NiAlGe [F-43m], (110) surface, 3.9 Å film by DFT-HSE06 → calculated band-gap energy 0.00 eV
Hf2CSe(11-20) surface [R3m, #160], 5.1-Å-thick slab by HSE03 (remark: doubtful: the gap is so narrow that the bands may be crossed or inverted) → calculated band-gap energy 0.09 eV
MgYPt4Al2 [R-3m], (11-20) surface, 6.4 Å film by DFT-HSE06 → calculated band-gap energy 0.00 eV
Ba4Mg5Y, (110) film, about 12 Å thick (on the ordered crystal's own axes), with La for the outermost Ba by vdW-DF2 → calculated band-gap energy 0.00 eV
Ta2Mo [P4/nmm], (100) surface, 8.0 Å film by DFT (LDA) → calculated band-gap energy 0.00 eV
KAgF5, thin film exposing the (100) face, thickness ≈ 13 Å, indices referred to the ordered cell by HISS → calculated band-gap energy 0.00 eV
Sc3Au2Ga4(001) surface [C2/m, #12], 7.3-Å-thick slab by DFT-PBEsol → calculated band-gap energy 0.00 eV
Sr2Y2O5 [C2/m, #12] by DFT-r2SCAN → calculated band-gap energy 3.85 eV
SnGe2(110) surface [Imma, #74], 11.9 Å layer with hydrogen surface passivation by DFT-HSE06 → calculated band-gap energy 1.29 eV
PbAt2 [P63mc, #186], atomically thin sheet, 2-layer-thick film by DFT-HSE06 → calculated band-gap energy 2.45 eV
SiGeN4 [P21/c, #14] by GLLB-SC → calculated band-gap energy 4.87 eV
In2AlGa5Sb2As6 [Fmm2, #42] by mBEEF → calculated band-gap energy 0.30 eV